First-principles data

BiGeSbO6 (P312); r²SCAN; shear modulus μ 75 GPa; Young's modulus E 193 GPa
GeNb2O5 (Pmmm); r²SCAN; formation energy from the elements -2.25 eV atom⁻¹
NiAl3O4(OH)4 (P2_1, No. 4); r2SCAN+U; formation energy from the elements -2.17 eV atom⁻¹
YRuO4 (P2/c, No. 13); r2SCAN+rVV10; largest local moment 1.33 μ_B; spontaneous magnetization 0.00 T; ferromagnetic stabilization energy relative to the lowest competing magnetic order -161.1 meV per magnetic atom
Y3NiHfN5 (R3m, No. 160); r²SCAN; ρ 6.08 g/cc; formation energy with respect to competing phases 266 meV/atom; energy of cohesion 6.09 eV atom⁻¹
Ca3SbP (R3c); r²SCAN; shear modulus μ 18 GPa; Young's modulus E 47 GPa
CO2 (Pa-3); r2SCAN+rVV10; shear modulus μ 6 GPa; Young's modulus E 16 GPa; vs observed: Young's modulus 13.12 GPa (solid, 80 K)
RbKBa5MgFe4W2O19 (P6_3mc, No. 186); r²SCAN; ρ 5.95 g/cc; energy of cohesion 5.59 eV atom⁻¹
α-rhombohedral B; r²SCAN; shear modulus μ 210 GPa; Young's modulus E 476 GPa; vs observed: B (amorphous): Young's modulus 441 GPa (rods, about 99 wt% boron); B (phase not stated): shear modulus 203 GPa
Na12Mg2W3O17(-115) surface (P-1, No. 2); r2SCAN+rVV10; surface formation energy 0.78 J/m^2
Ag2ZnSiS4 (I-42m); r2SCAN+rVV10; bulk modulus B 72 GPa
Mn2O3 (Pnma, No. 62); r²SCAN; magnetization M 0.00 μB/atom
BaLaMnF7 (P2_1/c, No. 14); r2SCAN+U; formation energy from the elements -3.95 eV atom⁻¹
La2TiAu4O2 (I4/mmm, No. 139); r2SCAN+rVV10; magnetization M 0.00 μB/atom
InGaGe2Te (R3m); r2SCAN+rVV10; formation energy from the elements -0.03 eV atom⁻¹
Ga2O3(013) surface (Fddd, No. 70); r²SCAN; surface formation energy 0.85 J/m^2
MnO2 (P-31m, No. 162); r²SCAN; shear modulus μ 155 GPa; Young's modulus E 386 GPa
PmUSn3 (P4/mmm, No. 123); r²SCAN; atomic volume 29.4 Å³ per atom
LaSc3InN5 (P1, No. 1); r²SCAN; ρ 5.31 g/cc; formation energy with respect to competing phases 70 meV/atom; energy of cohesion 5.80 eV atom⁻¹; DOS(EF) 0.18 per eV per atom
MgCoNi(121) surface (Imma, No. 74); r²SCAN; workfunction 4.07 eV
PaPt2Sn (P6_3/mmc, No. 194); LDA; atomic volume 19.7 Å³ per atom
Ba2HfNbTe6 (P-1, No. 2); r²SCAN; formation energy from the elements -1.27 eV atom⁻¹
Co2SiB (P21), (001) surface; r²SCAN; workfunction 4.90 eV
Nb2V5MnSiB4 (Imm2), (001) surface; r²SCAN; surface formation energy 1.44 J/m^2